Computed values

Calculations on cubic La$_3$Ga (Pm$\bar{3}$m) with LDA (VWN) yield a near-Fermi-level density of states (DOS, window half-width ≈ 0.2 eV) of 1.363 states/eV per atom and a mean Fermi speed of 3.093 10⁵ m/s. With DFT-PBEsol, we obtain for the (111) cubic diruthenium phosphide surface (Fm$\bar{3}$m) (9.5 Å film) a near-Fermi-level density of states (DOS, window half-width ≈ 0.2 eV) of 1.325 states/eV per atom. Calculations on the (111) surface of Al3Ag (Pm-3m) (9.3 Å film) with DFT-PBEsol yield a near-Fermi-level density of states (DOS, window half-width ≈ 0.2 eV) of 0.359 states/eV per atom. With DFT (r2SCAN), we obtain for hexagonal IrPtAu$_2$ (P$\bar{6}$m2) a near-Fermi-level density of states (DOS, window half-width ≈ 0.2 eV) of 1.150 states/eV per atom. Calculations on the (100) tetragonal RuPb$_2$ surface (P4$_2$/mnm) (16.8 Å film) with DFT-PBE (remark: doubtful) yield a near-Fermi-level density of states (DOS, window half-width ≈ 0.2 eV) of 0.425 states/eV per atom. Calculations on a (0001) film of Co (about 12 Å thick, with Rh for the outermost Co) with DFT-PBE yield a near-Fermi-level density of states (DOS, window half-width ≈ 0.2 eV) of 1.119 states/eV per atom, a spin polarisation near the Fermi level of -28.04 % and a maximum spin magnetic moment on a single atom of 1.794 μB. With DFT-PBE, we obtain for the (010) orthorhombic TaW surface (Cmmm) (13.9 Å film) a near-Fermi-level density of states (DOS, window half-width ≈ 0.2 eV) of 0.848 states/eV per atom. Calculations on the (110) orthorhombic IrNiSi$_2$ surface (Pmc2$_1$) (8.7 Å film) with DFT-PBE yield a near-Fermi-level density of states (DOS, window half-width ≈ 0.2 eV) of 0.431 states/eV per atom.